Simulation summary

At the HSE06 with spin–orbit coupling level, conduction electrons in Ag$_2$SnTeS$_2$ (Imm2, No. 44) shows a Seebeck coefficient α for a doping density of 1e+18/cm³ at 300 K of -249 μV K⁻¹, a Seebeck coefficient α for a doping density of 1e+19/cm³ at 300 K of -92 μV K⁻¹ and a Seebeck coefficient α for a doping density of 1e+20/cm³ at 300 K of -38 μV K⁻¹.